Calculations on the aqueous cleavage of the Ge-Si bond of Ge(SiH3)2F-SiH3 (a cluster model of SiGe) by water (3 further explicit waters, in pure water, associative path) with ωB97M-V/SMD//B3LYP-D4 (remark: this method missed its lab check) yield a relative Gibbs energy of the pre-reactive complex (25 °C, separated reactants as zero) of 13.0 kJ/mol, a free energy of the second transition state (Ge–Si bond breaking and 2 hydrogen transfers) with respect to the isolated reactants at 25 °C of 166.2 kJ/mol and a G(product complex) − G(separated reactants) at 25 °C of 0.8 kJ/mol.
Calculations on H3O⁺-mediated Ga–As bond hydrolysis in Ga(OH)2(H2O)–AsH2 (GaAs cluster model) in aqueous solution (hydrolytic pathway, 1 M etchant, 6 added explicit waters) with ωB97M-V/C-PCM//B3LYP-D4 (remark: this method missed its lab check; includes the metal's uptake of water; the metal may hold too few waters) yield a relative Gibbs energy of the pre-reactive complex (25 °C, separated reactants as zero) of -41.3 kJ/mol, a Gibbs energy of the first transition state relative to the separated reactants (3 H transfers, 25 °C) of 58.9 kJ/mol, a Gibbs energy of the reaction intermediate referenced to the infinitely separated reactants (bond still intact, nothing newly coordinated to the metal except water, 25 °C) of 7.6 kJ/mol and a G(product complex) − G(separated reactants) at 25 °C of -12.4 kJ/mol.
Calculations on the aqueous cleavage of the As-O bond of As(OH)2-OAs(OH)2 (a cluster model of the native oxide of a III-V compound of As) by F⁻ (3 further explicit waters, etchant at 1 mol/L, associative path) with ωB97M-V/C-PCM//B3LYP-D4 (remark: this method missed its lab check) yield a relative Gibbs energy of the pre-reactive complex (25 °C, separated reactants as zero) of 1.4 kJ/mol, a ΔG(INT) vs. separated reactants (adduct, 25 °C) of 33.9 kJ/mol, a ΔG_TS2 relative to the free reactants (As-O breaking, T = 25 °C) of 51.6 kJ/mol and a G(product complex) − G(separated reactants) at 25 °C of 15.1 kJ/mol.
Calculations on hydrolytic Si–Si scission of Si(SiH3)(SnH3)(OH)-SiH3, a cluster model for SiGeSn, in water (direct mechanism in pure water, no adduct, 3 extra explicit H2O) with ωB97M-V/C-PCM//B3LYP-D4 (remark: this method missed its lab check) yield a relative Gibbs energy of the pre-reactive complex (25 °C, separated reactants as zero) of 18.7 kJ/mol, a G_rel of TS1 (Si-O formation, Si-Si scission, H transfer, T = 25 °C, isolated reactants as zero) of 128.4 kJ/mol, a relative free energy of the post-cleavage intermediate carrying a new group on its center (25 °C, sum of isolated reactants set to zero) of 110.2 kJ/mol, a G_rel of the 2nd TS (2 H transfers, T = 25 °C, zero at isolated reactants) of 126.6 kJ/mol and a G(product complex) − G(separated reactants) at 25 °C of -71.6 kJ/mol.
Calculations on rupture of the silicon–oxygen bond of the low-k organosilicate model compound Si(CH3)3-OSiH3 by the F⁻ anion in an aqueous medium (3 extra explicit H2O, [etchant] = 1 M, associative pathway) with r²SCAN-D4/SMD//B3LYP-D4 (remark: this method missed its lab check) yield a relative Gibbs energy of the pre-reactive complex (25 °C, separated reactants as zero) of 32.8 kJ/mol, a first transition-state free energy referenced to the reactants at infinite separation (silicon–fluorine bond formation, 25 °C) of 87.7 kJ/mol, a ΔG(INT) vs. separated reactants (adduct, 25 °C) of 77.3 kJ/mol, a ΔG_TS2 relative to the free reactants (Si-O breaking, T = 25 °C) of 82.1 kJ/mol and a G(product complex) − G(separated reactants) at 25 °C of 47.5 kJ/mol.
With r²SCAN-D4/SMD//B3LYP-D4, we obtain for the cleavage of the Si-N bond in Si(NH2)2F-NHSiH3 (a Si3N4 model cluster) by aqueous F⁻ (6 extra explicit H2O, [etchant] = 1 M, associative pathway) (remark: this method missed its lab check) a relative Gibbs energy of the pre-reactive complex (25 °C, separated reactants as zero) of 4.7 kJ/mol, a first transition-state free energy referenced to the reactants at infinite separation (silicon–oxygen bond formation, 25 °C) of 37.7 kJ/mol, a G(first intermediate, adduct) − G(separated reactants) at 25 °C of 27.2 kJ/mol, a G_rel of the 2nd TS (2 H transfers, T = 25 °C, zero at isolated reactants) of 37.4 kJ/mol, a Gibbs energy ΔG of the 2nd intermediate (addition complex) relative to the infinitely separated reactants at 25 °C of 32.4 kJ/mol and a G(TS3, H transfer) − G(isolated reactants) at 25 °C of 34.9 kJ/mol.
Calculations on the aqueous cleavage of the Si-O bond of Si(CH3)3-OSiH3 (a cluster model of a low-k organosilicate) by HF with HCl (3 further explicit waters, etchant at 1 mol/L, its parts already together, direct path with no adduct) with PBE0-D3(BJ)/SMD//B3LYP-D4 (remark: this method missed its lab check) yield a relative Gibbs energy of the pre-reactive complex (25 °C, separated reactants as zero) of 23.8 kJ/mol, a free-energy barrier from the separated reactants at 25 °C for forming Si–F and breaking Si–O with 3 H transfers of 87.4 kJ/mol and a G(product complex) − G(separated reactants) at 25 °C of 14.3 kJ/mol.
Calculations on the aqueous cleavage of the Si-Si bond of Si(SiH3)(CH3)(OH)-SiH3 (a cluster model of silicon with carbon) by F⁻ (3 extra explicit H2O, [etchant] = 1 M, associative pathway) with PBE0-D3(BJ)/SMD//B3LYP-D4 (remark: this method missed its lab check) yield a relative Gibbs energy of the pre-reactive complex (25 °C, separated reactants as zero) of 19.9 kJ/mol, a first transition-state free energy referenced to the reactants at infinite separation (silicon–fluorine bond formation, 25 °C) of 61.7 kJ/mol, a G(first intermediate, adduct) − G(separated reactants) at 25 °C of 57.1 kJ/mol, a ΔG_TS2 (Si-Si breaking, T = 25 °C, relative to the free reactants) of 68.1 kJ/mol, a Gibbs free energy of the second intermediate (bond cleaved, new group on the central atom) relative to the separated reactants at 25 °C of 47.4 kJ/mol and a G(TS3, H transfer) − G(isolated reactants) at 25 °C of 47.3 kJ/mol.
With ωB97M-V/SMD//B3LYP-D4, we obtain for the Ge-H oxidation step for SiGe in aqueous PAA (peracetic acid) modeled with the Ge(SiH3)F2-H cluster (3 additional explicit water molecules, 1 M etchant, stepwise oxidation) (remark: this method missed its lab check) a relative Gibbs energy of the pre-reactive complex (25 °C, separated reactants as zero) of 20.4 kJ/mol, a ΔG(INT) vs. separated reactants (adduct, 25 °C) of 37.9 kJ/mol and a G(product complex) − G(separated reactants) at 25 °C of -368.1 kJ/mol.
Calculations on the aqueous cleavage of the Si-O bond of Si(OH)2-O in the ring Si(OH)2O(Si(OH)2O)2 (a cluster model of strained SiO2) by water (extra explicit H2O: 3, medium: pure water, mechanism: associative) with r²SCAN-D4/SMD//B3LYP-D4 (remark: this method missed its lab check) yield a relative Gibbs energy of the pre-reactive complex (25 °C, separated reactants as zero) of -10.0 kJ/mol, a ΔG(INT) vs. separated reactants (adduct, 25 °C) of 60.2 kJ/mol, a ΔG_TS2 (Si-O breaking + H transfer, T = 25 °C, relative to the free reactants) of 68.7 kJ/mol and a G(product complex) − G(separated reactants) at 25 °C of -2.4 kJ/mol.
Calculations on the H3O⁺-assisted cleavage of the Si–N bond of Si(NH2)2(OH)-NHSiH3 (a Si3N4 model cluster) by H3PO4 in water (with 3 extra water molecules treated explicitly, 1 mol L⁻¹ preassembled etchant, via an associative pathway) with LC-ωPBE-D3(BJ)/SMD//B3LYP-D4 (remark: this method missed its lab check) yield a relative Gibbs energy of the pre-reactive complex (25 °C, separated reactants as zero) of -40.2 kJ/mol, a first transition-state free energy referenced to the reactants at infinite separation (silicon–oxygen bond formation, 25 °C) of -34.8 kJ/mol, a G(first intermediate, adduct) − G(separated reactants) at 25 °C of -104.5 kJ/mol, a Gibbs free energy of the second transition state (H transfer) relative to the separated reactants at 25 °C of -59.1 kJ/mol, a Gibbs energy ΔG of the 2nd intermediate (addition complex) relative to the infinitely separated reactants at 25 °C of -79.0 kJ/mol and a G(TS3, H transfer) − G(isolated reactants) at 25 °C of -65.5 kJ/mol.
Calculations on the aqueous cleavage of the Ge-S bond of Ge(OH)3-SGeH3 (a cluster model of sulfur-passivated germanium) by H2O2 (keeping its O-O bond) (3 further explicit waters, etchant at 1 mol/L, associative path) with PBE0-D3(BJ)/SMD//B3LYP-D4 (remark: this method missed its lab check) yield a relative Gibbs energy of the pre-reactive complex (25 °C, separated reactants as zero) of 13.8 kJ/mol, a Gibbs free energy of the first transition state (Ge-O bond formation and 2 H transfers) relative to the separated reactants at 25 °C of 67.8 kJ/mol, a G(first intermediate, adduct) − G(separated reactants) at 25 °C of 57.0 kJ/mol, a Gibbs free energy of the second transition state (H transfer) relative to the separated reactants at 25 °C of 97.5 kJ/mol, a Gibbs energy ΔG of the 2nd intermediate (addition complex) relative to the infinitely separated reactants at 25 °C of 90.2 kJ/mol and a TS3 free energy vs. free reactants (Ge-S bond rupture, 25 °C) of 91.9 kJ/mol.
With r²SCAN-D4/SMD//B3LYP-D4, we obtain for the wet-etch step in which aqueous F⁻ breaks the Si-O bond of the SiO2 cluster model Si(OH)3-OSiH3 (no further explicit waters, etchant at 1 mol/L, associative path) (remark: this method missed its lab check; with so few waters the separated reactants lie too high, so the etchant seems too reactive) a relative Gibbs energy of the pre-reactive complex (25 °C, separated reactants as zero) of -52.2 kJ/mol, a first transition-state free energy referenced to the reactants at infinite separation (silicon–fluorine bond formation, 25 °C) of -31.8 kJ/mol, a ΔG(INT) vs. separated reactants (adduct, 25 °C) of -61.2 kJ/mol, a ΔG_TS2 relative to the free reactants (Si-O breaking, T = 25 °C) of -22.7 kJ/mol and a G(product complex) − G(separated reactants) at 25 °C of -47.8 kJ/mol.
Calculations on the scission of the Si-N bond of SiF3-NHSiH3 (a Si3N4 model cluster) by HF2⁻ in aqueous solution (no further explicit waters, etchant at 1 mol/L, associative path) with ωB97M-V/SMD//B3LYP-D4 (remark: this method missed its lab check; with so few waters the separated reactants lie too high, so the etchant seems too reactive) yield a relative Gibbs energy of the pre-reactive complex (25 °C, separated reactants as zero) of 10.6 kJ/mol, a first transition-state free energy referenced to the reactants at infinite separation (silicon–fluorine bond formation, 25 °C) of 14.9 kJ/mol, a G(first intermediate, adduct) − G(separated reactants) at 25 °C of -35.6 kJ/mol, a ΔG_TS2 (Si-F bond forming + H transfer, T = 25 °C, relative to the free reactants) of 3.7 kJ/mol, a Gibbs energy ΔG of the 2nd intermediate (addition complex) relative to the infinitely separated reactants at 25 °C of -104.6 kJ/mol and a G(product complex) − G(separated reactants) at 25 °C of -79.4 kJ/mol.
With LC-ωPBE-D3(BJ)/SMD//B3LYP-D4, we obtain for aqueous germanium–germanium bond oxidation in the GeH(GeH3)(OH)–GeH3 cluster model of Ge with HO2⁻ as the oxidant (one-step oxidation, [etchant] = 1 M, 3 extra explicit H2O) (remark: this method missed its lab check) a relative Gibbs energy of the pre-reactive complex (25 °C, separated reactants as zero) of 12.9 kJ/mol, a Gibbs energy of the transition state relative to the separated reactants (2 Ge-O bonds form, Ge-Ge breaks, O-O breaks and H transfer, 25 °C) of 110.1 kJ/mol and a G(product complex) − G(separated reactants) at 25 °C of -347.3 kJ/mol.
Calculations on the aqueous cleavage of the Si-O bond of Si(OH)2-O in the ring Si(OH)2O(SiH2O)3 (a cluster model of SiO2) by water (extra explicit H2O: 3, medium: pure water, mechanism: associative) with r²SCAN-D4/SMD//B3LYP-D4 (remark: this method missed its lab check) yield a relative Gibbs energy of the pre-reactive complex (25 °C, separated reactants as zero) of 7.8 kJ/mol, a first transition-state free energy referenced to the reactants at infinite separation (silicon–oxygen bond formation, 25 °C) of 52.7 kJ/mol, a G(first intermediate, adduct) − G(separated reactants) at 25 °C of 49.4 kJ/mol, a Gibbs energy ΔG of the 2nd intermediate (addition complex) relative to the infinitely separated reactants at 25 °C of 75.1 kJ/mol and a G(product complex) − G(separated reactants) at 25 °C of 22.2 kJ/mol.
Calculations on NH3-mediated Si–N bond cleavage in the Si(OH)3-NHSiH3 cluster model of SiN_x in water (3 extra explicit H2O, [etchant] = 1 M, associative pathway) with r²SCAN-D4/SMD//B3LYP-D4 (remark: this method missed its lab check) yield a relative Gibbs energy of the pre-reactive complex (25 °C, separated reactants as zero) of 4.9 kJ/mol, a G(TS1) − G(separated reactants) for Si–O bond formation with H transfer at 25 °C of 49.6 kJ/mol, a G(first intermediate, adduct) − G(separated reactants) at 25 °C of 47.1 kJ/mol, a Gibbs free energy of the second transition state (H transfer) relative to the separated reactants at 25 °C of 49.7 kJ/mol, a Gibbs energy ΔG of the 2nd intermediate (addition complex) relative to the infinitely separated reactants at 25 °C of 27.3 kJ/mol and a G(TS3, Si-N forming) − G(separated reactants) at 25 °C of 82.4 kJ/mol.
With ωB97M-V/SMD//B3LYP-D4, we obtain for H3PO4-mediated Si–N bond cleavage in the Si(NH2)2F-NHSiH3 cluster model of SiN_x in water (no further explicit waters, etchant at 1 mol/L, associative path) (remark: this method missed its lab check) a relative Gibbs energy of the pre-reactive complex (25 °C, separated reactants as zero) of -3.4 kJ/mol, a first transition-state free energy referenced to the reactants at infinite separation (silicon–oxygen bond formation, 25 °C) of 0.3 kJ/mol, a G(first intermediate, adduct) − G(separated reactants) at 25 °C of -44.0 kJ/mol, a Gibbs free energy of the second transition state (H transfer) relative to the separated reactants at 25 °C of -27.5 kJ/mol, a Gibbs energy ΔG of the 2nd intermediate (addition complex) relative to the infinitely separated reactants at 25 °C of -50.7 kJ/mol and a TS3 free energy vs. free reactants (Si-N bond rupture, 25 °C) of -18.0 kJ/mol.
Calculations on the aqueous cleavage of the Ti-N bond of Ti(OH)3-NHTi(OH)3 (a cluster model of the oxidised surface of a nitride of Ti) by H2PO4⁻ (3 further explicit waters, etchant at 1 mol/L, a path on which the metal first binds the new group) with ωB97M-V/C-PCM//B3LYP-D4 (remark: this method missed its lab check; includes the metal's uptake of water; the metal may hold too few waters; forms with a further bridge, which can be much lower, were left out) yield a relative Gibbs energy of the pre-reactive complex (25 °C, separated reactants as zero) of -9.7 kJ/mol, a first transition-state free energy referenced to the reactants at infinite separation (titanium–oxygen bond formation, 25 °C) of -15.4 kJ/mol, a ΔG(separated reactants → intermediate) at 25 °C, with the bond still intact and a new ligand other than water on the metal of -76.7 kJ/mol, a ΔG_TS2 relative to the free reactants (Ti-N breaking, T = 25 °C) of -42.3 kJ/mol and a G(product complex) − G(separated reactants) at 25 °C of -95.3 kJ/mol.
Calculations on the reaction in which HF2⁻ cleaves the Ge–N bond of Ge(OH)3-NH2, a model fragment of an oxidised germanium nitride surface, in an aqueous medium (3 extra explicit H2O, [etchant] = 1 M, associative pathway) with LC-ωPBE-D3(BJ)/SMD//B3LYP-D4 (remark: this method missed its lab check) yield a relative Gibbs energy of the pre-reactive complex (25 °C, separated reactants as zero) of 16.0 kJ/mol, a first transition-state free energy referenced to the reactants at infinite separation (germanium–fluorine bond formation, 25 °C) of 30.8 kJ/mol, a G(first intermediate, adduct) − G(separated reactants) at 25 °C of -18.8 kJ/mol, a free energy of the second transition state (formation of the Ge–F bond) relative to the isolated reactants at 25 °C of 11.1 kJ/mol, a Gibbs energy ΔG of the 2nd intermediate (addition complex) relative to the infinitely separated reactants at 25 °C of -21.4 kJ/mol and a TS3 free energy vs. free reactants (Ge-N bond rupture, 25 °C) of 11.2 kJ/mol.
Calculations on the aqueous cleavage of the Ge-Ge bond of GeH3-GeH3 (a cluster model of germanium) by water (direct mechanism in pure water, no adduct, 3 extra explicit H2O) with r²SCAN-D4/SMD//B3LYP-D4 (remark: this method missed its lab check) yield a relative Gibbs energy of the pre-reactive complex (25 °C, separated reactants as zero) of 21.4 kJ/mol, a relative free energy of the post-cleavage intermediate carrying a new group on its center (25 °C, sum of isolated reactants set to zero) of 137.5 kJ/mol, a Gibbs free energy of the second transition state (H transfer) relative to the separated reactants at 25 °C of 139.2 kJ/mol and a G(product complex) − G(separated reactants) at 25 °C of 35.2 kJ/mol.
With ωB97M-V/SMD//B3LYP-D4, we obtain for the aqueous cleavage of the Si-N bond of Si(NH2)3-N(CH3)SiH3 (a cluster model of SiCN) by HF2⁻ (3 further explicit waters, etchant at 1 mol/L, associative path) (remark: this method missed its lab check) a relative Gibbs energy of the pre-reactive complex (25 °C, separated reactants as zero) of 20.8 kJ/mol, a first transition-state free energy referenced to the reactants at infinite separation (silicon–fluorine bond formation, 25 °C) of 37.7 kJ/mol, a G(first intermediate, adduct) − G(separated reactants) at 25 °C of -19.2 kJ/mol, a Gibbs energy ΔG of the 2nd intermediate (addition complex) relative to the infinitely separated reactants at 25 °C of 43.3 kJ/mol, a G_rel of the 3rd intermediate (adduct, T = 25 °C, zero at isolated reactants) of -3.4 kJ/mol and a Gibbs free energy change at 25 °C on going from the separated reactants to transition state 4 (breaking of the Si-N bond) of 13.9 kJ/mol.
With LC-ωPBE-D3(BJ)/SMD//B3LYP-D4, we obtain for rupture of the silicon–oxygen bond of the low-k organosilicate model compound Si(CH3)(OH)2-OSi(OH)3 by the F⁻ anion in an aqueous medium (3 extra explicit H2O, [etchant] = 1 M, associative pathway) (remark: this method missed its lab check) a relative Gibbs energy of the pre-reactive complex (25 °C, separated reactants as zero) of 7.4 kJ/mol, a first transition-state free energy referenced to the reactants at infinite separation (silicon–fluorine bond formation, 25 °C) of 55.5 kJ/mol, a ΔG(INT) vs. separated reactants (adduct, 25 °C) of 42.5 kJ/mol, a ΔG_TS2 relative to the free reactants (Si-O breaking, T = 25 °C) of 70.6 kJ/mol and a G(product complex) − G(separated reactants) at 25 °C of 45.6 kJ/mol.
With LC-ωPBE-D3(BJ)/SMD//B3LYP-D4, we obtain for Si–O bond cleavage in SiF3-OSi(OH)3 (a cluster model of SiO2) by H2F3⁻ in aqueous solution (3 extra explicit H2O, [etchant] = 1 M, associative pathway) (remark: this method missed its lab check) a relative Gibbs energy of the pre-reactive complex (25 °C, separated reactants as zero) of 8.6 kJ/mol, a first transition-state free energy referenced to the reactants at infinite separation (silicon–fluorine bond formation, 25 °C) of 17.6 kJ/mol, a G(first intermediate, adduct) − G(separated reactants) at 25 °C of -19.4 kJ/mol, a ΔG_TS2 (Si-F bond forming + H transfer, T = 25 °C, relative to the free reactants) of 1.8 kJ/mol, a Gibbs energy ΔG of the 2nd intermediate (addition complex) relative to the infinitely separated reactants at 25 °C of -21.3 kJ/mol and a G_rel of the 3rd intermediate (adduct, T = 25 °C, zero at isolated reactants) of -28.6 kJ/mol.